First-principles data

Within HSE06, $\mathrm{V_{Ni}}^{×}$ in NiPt$_{2}$Ti$_{3}$Si$_{3}$ [P3m1, trigonal] (calculated in a cell of 36 atoms) is found to have a mean outward NN displacement Δr around the defect of -0.067 angstrom and a maximum host-atom displacement of 0.243 angstrom.

Within r2SCAN, the (010) surface plane of Sn$_{6}$S$_{2}$SeTe$_{3}$ [C2/m, monoclinic] (6.4 Å thick film) is found to have a nearest-neighbor distance averaged over all atoms of 2.853 angstrom, a film thickness measured between the outermost atomic centers of 4.466 angstrom and a closest atom–atom distance of 2.626 angstrom.

A neutral Ni vacancy (site 2 of 3) in Ca2Ni4ZnP3 [P-4m2] (30-atom cell) was studied in r2SCAN, where its mean outward NN displacement Δr around the defect equals 0.064 angstrom and its maximum host-atom displacement equals 0.114 angstrom.

Within PBEsol, $\mathrm{Pb_{Nb}}$ in B-niobium(V) oxide (substituted fraction x = 1/8) (remark: doubtful: the moment doesn't fit the electron count, so bands are partly filled on this k-mesh) is found to have a net spin magnetic moment per cell of 0.776 Bohr magnetons and a largest on-site spin moment of 0.097 Bohr magnetons.

Within HISS, the (010) surface plane of anticotunnite lithium sulphide (7.5 Å thick film) is found to have an EA of 1.39 eV.

The (001) surface plane of In$_{3}$Pd$_{2}$Sr$_{2}$ [C2/m, monoclinic] (7.0 Å thick film) was studied in rMS-RPBEl, where its workfunction equals 3.78 eV.

Within LDA, $\mathrm{Pb_{Sr}}$ (10-fold site) in tristrontium silicate [I4/mcm, tetragonal] (substituted fraction x = 1/12) (remark: doubtful: it includes the strain energy of another functional's geometry) is found to have a substitution energy E$_{sub}$ of 4.18 eV.

$\mathrm{Ga_{Si}}$ (site 3 of 6) in PtSi$_{3}$P$_{2}$ [P1, triclinic] (substituted fraction x = 1/24) was studied in r2SCAN, where its lattice parameter a equals 4.874 angstrom, its lattice constant b equals 5.514 angstrom, its c-axis lattice parameter equals 8.115 angstrom, its mean dopant–neighbour distance over the 4 closest atoms equals 2.387 angstrom and its per-atom volume change ΔV/V$_{0}$ equals 0.357 %.

Within r2SCAN, ZnPd$_{14}$Sc [P4/mmm, tetragonal] is found to have a DOS near E$_{F}$ (about ±0.4 eV) of 1.034 states/eV per atom.

Within r2SCAN, the (110) surface plane of manganese gallate [C2/m, monoclinic] (5.7 Å thick film) (remark: not the ground state) is found to have an EA of 3.79 eV.

Within r2SCAN, $\mathrm{B_{Al}}$ (site 6 of 8) in ordered AlAs$_{0.125}$Sb$_{0.875}$ [P3m1, trigonal] (substituted fraction x = 1/32) is found to have a lattice parameter a of 4.294 angstrom, a c-axis lattice parameter of 28.30 angstrom, a mean dopant–neighbour distance over the 4 closest atoms of 2.345 angstrom and a per-atom volume change ΔV/V$_{0}$ of -1.301 %.

$\mathrm{Sc_{Ba}}$ in tetragonal barium peroxide [I4/mmm, tetragonal] (5% Sc substitution) was studied in r2SCAN, where its net spin magnetic moment per cell equals 1 Bohr magnetons and its largest on-site spin moment equals 0.673 Bohr magnetons.

$\mathrm{F_{Cl}}$ in a sheet of ZrSe$_{2}$Cl$_{2}$ (8.33% F substitution) was studied in HSE06, where its ionization energy equals 6.43 eV.

In experiments on undoped Mo3Se4 (Chevrel phase, R-3), the band gap is 0 eV (a metal, no gap). Within PBEsol, $\mathrm{I_{Se}}$ (3-fold site) in Chevrel-phase Mo$_{3}$Se$_{4}$ (substituted fraction x = 1/16) is found to have a theoretical width of the largest electronic gap close to E$_{F}$ of 0.645 eV and a theoretical occupied-unoccupied gap of 0.000 eV.

Within PBEsol, the (100) surface plane of ScSeS [P$\bar{1}$, triclinic] (3.7 Å thick film) is found to have an ionization energy of 5.08 eV.

Within r2SCAN, yttrium tetraboride [P4/mbm, tetragonal] is found to have a DOS near E$_{F}$ (about ±0.4 eV) of 0.106 states/eV per atom.

Within PET-OMat-S (machine-learned potential), ZnRh$_{5}$Fe$_{4}$ [P4/mmm, tetragonal] is found to have a softest optical mode frequency at q = 0 (negative if unstable) of 69.75 1/cm.

The (11$\bar{2}$0) surface plane of Al$_{2}$WTi$_{3}$C$_{2}$ [P3m1, trigonal] (4.5 Å thick film) was studied in r2SCAN, where its DOS near E$_{F}$ (about ±0.2 eV) equals 0.655 states/eV per atom.

Within r2SCAN, $\mathrm{Sn_{Ga}}$ in GaY$_{4}$TeSe$_{2}$ [P2/m, monoclinic] (substituted fraction x = 1/4) is found to have a lattice parameter a of 7.246 angstrom, a lattice constant b of 4.188 angstrom, a c-axis lattice parameter of 7.343 angstrom, a mean dopant–neighbour distance over the 6 closest atoms of 3.006 angstrom and a per-atom volume change ΔV/V$_{0}$ of 1.066 %.

Within r2SCAN+rVV10, $\mathrm{Ta_{Sn}}$ in a sheet of SnTeS$_{4}$ (substituted fraction x = 1/12) is found to have an EA of 5.30 eV.

RhFeBaP$_{2}$ [I$\bar{4}$m2, tetragonal] was studied in PBEsol, where its DOS near E$_{F}$ (about ±0.4 eV) equals 0.502 states/eV per atom, its isotropic shear modulus μ (Hill approximation) equals 59.48 GPa, its Hill-averaged Young's modulus equals 148.8 GPa, its C$_{11}$ equals 209.2 GPa, its C$_{12}$ equals 77.47 GPa and its C$_{13}$ equals 57.21 GPa.

$\mathrm{O_{i}}^{×}$ in Ag$_{4}$PdSr [P$\bar{6}$m2, hexagonal] (calculated in a cell of 36 atoms) was studied in r2SCAN, where its maximum host-atom displacement equals 0.062 angstrom.

TeSe$_{2}$O$_{6}$ [P2$_{1}$/c, monoclinic] was studied in PBE0-1/3, where its theoretical band-gap energy equals 4.08 eV.

IrTaSi [Pnma, orthorhombic] was studied in r2SCAN+rVV10, where its DOS near E$_{F}$ (about ±0.4 eV) equals 0.263 states/eV per atom.

$\mathrm{V_{Pt}}^{×}$ (site 5 of 5) in Pt$_{5}$SSe$_{8}$Te [P3m1, trigonal] (calculated in a cell of 45 atoms) was studied in r2SCAN+D3(BJ), where its DOS near E$_{F}$ (about ±0.4 eV) equals 0.267 states/eV per atom.

Within PBE0, SnHgCu$_{2}$Te$_{4}$ [I$\bar{4}$2m, tetragonal] is found to have a theoretical width of the largest electronic gap close to E$_{F}$ of 1.051 eV and a theoretical occupied-unoccupied gap of 1.051 eV.

Within PBEsol, Zn$_{8}$Cu$_{3}$CoMn$_{4}$ [Fmmm, orthorhombic] (remark: doubtful: the cell and its end members may not have kept one structure) is found to have an alloy formation enthalpy from the Pmmm parent compounds MnCoZn$_{2}$ and MnCuZn$_{2}$ of 25.82 meV/atom.

Within HSE12, the (10$\bar{1}$0) surface plane of Ni$_{3}$Sc$_{2}$Si [P6$_{3}$/mmc, hexagonal] (12.8 Å thick film) is found to have a DOS near E$_{F}$ (about ±0.2 eV) of 0.381 states/eV per atom.

The (100) surface plane of Al$_{5}$NP$_{3}$As [Imm2, orthorhombic] (7.5 Å thick film) was studied in rMS-RPBEl, where its EA equals 3.96 eV.

The (10$\bar{1}$0) surface plane of Pt$_{2}$RhMg$_{3}$ [P$\bar{3}$m1, trigonal] (3.8 Å thick film) was studied in HSE06, where its workfunction equals 3.45 eV.

Within r2SCAN, LaYbO3 [Pnma] (remark: 4f levels left out) is found to have a DOS near E$_{F}$ (about ±0.4 eV) of 1.852 states/eV per atom.

Within PBEsol, $\mathrm{Si_{Sb}}$ in Ni$_{9}$Mn$_{2}$Sb [P4/mmm, tetragonal] (substituted fraction x = 1/4) is found to have a lattice parameter a of 3.558 angstrom, a c-axis lattice parameter of 10.58 angstrom, a mean dopant–neighbour distance over the 12 closest atoms of 2.482 angstrom and a per-atom volume change ΔV/V$_{0}$ of -1.563 %.